First-principles data

RPBE on rescaled r²SCAN geometries gives an additional O atom in a-Ni55W45 (averaged over cells, excluding ZPE) (remark: not checked against measurements; the glass itself settled at a site, which makes this unsure; a cell of the glass isn't fully settled; a most stable site has a host atom moved to another place, and a lower one may have been missed; a learned potential made the glass) an incorporation energy per atom at the most stable site (triplet O2 gas reference) of -1.80 eV.

rev-vdW-DF2 predicts that a bilayer of ZrSSe (Se-Zr-S from the bottom) on ZrS2 in AbC BcA stacking (sites lettered from the bottom, anions in capitals, strained to a common lattice) (remark: not checked against measurements) has a VB edge position relative to E_vac on the upper side of -5.924 eV and a CBM vs. vacuum (top surface) of -5.479 eV.

DD-PBE0 on HSE06 geometries gives a molybdenum interstitial defect (Mo_i) in corundum (aluminum(III) oxide) (charge +1, spin 1/2, about Ci symmetry, nucleus: Al with 6 O at 1.84 to 1.98 Å, 3.69 Å from the atom with the most spin, mean of 2 alike) (remark: the sign means little, as η is near 1) a ²⁷Al quadrupolar coupling constant of 2.90 MHz.

TASK on r²SCAN geometries gives P6_3mc GaN with a substitutional Pb_Ga concentration of 6.1×10²⁰ cm⁻³ (1.39% of Ga sites) (periodically repeated neutral dopants, lattice constants fixed at the undoped r2SCAN values, no SOC) (remark: not checked against measurements) a calculated mean energy of the minority-spin Pb s level in the gap (above the valence band edge) of 2.91 eV, a calculated bottom of the minority-spin Pb s level in the gap (above the valence band edge) of 2.75 eV, a calculated top of the minority-spin Pb s level in the gap (above the valence band edge) of 2.97 eV, a filling of the minority-spin Pb s level in the gap of 0.0 % and a share on Pb of the minority-spin Pb s level in the gap of 31 %.

DFT-PBEsol predicts that polar Pca2₁ Hf0.25Zr0.75O2 containing Sc on 12.5% of cation sites together with compensating O-site vacancies on 3.12% of O sites (zero stress, single Zr21Hf7Sc4O62 SQS, homogeneous polarization switching via Pbcm, O ions crossing the cation planes) (remark: not checked against measurements) has an activation barrier for ferroelectric switching of 168.9 meV per formula unit, an energy of the switched state relative to the initial state, with the dopant sites unchanged of 12.6 meV per formula unit and a switched charge density along c divided by two (Ps) of 73.1 μC cm⁻².

DD-r²SCAN + one-dimensional multiphonon theory with HSE06 coupling predicts that a nickel-on-zinc substitution (NiZn) in wurtzite zinc monoxide [P63mc] (μ_tot(q = +1) = 3 μB, μ_tot(q = 0) = 2 μB) (remark: from an extrapolated curve; such values missed their lab check badly, and real capture can be far faster) has a direct non-radiative multiphonon capture cross-section for holes at 300 K, defect initially in charge state 0 of 2.5e-15 cm².

PBE0-D3(BJ)//ωB97X-D3(BJ) gives the product complex of the gas-phase protolysis RuCp2 + HBr → RuCpBr + CpH (singlet) (remark: not checked against measurements) a 298 K enthalpy referenced to the isolated reactants of 23.3 kJ mol⁻¹.

DD-PBE0 on HSE06 geometries predicts that the boron-vacancy pair (BGa–VGa) in ZB gallium monoarsenide (charge -1, spin 1, about Cs symmetry, nucleus: As with 4 Ga at 2.45 to 2.48 Å, 6.87 Å from the atom with the most spin, mean of 2 alike) has a ⁷⁵As nuclear quadrupole coupling constant of 12.9 MHz and an integrated spin magnetization in the atom's Voronoi volume of 0.043 electrons.